[vdW-DF] NNbRu in P4/nmm, tetragonal (remark: doubtful: it includes the strain energy of another functional's geometry): formation energy from the elements = -0.70 eV per atom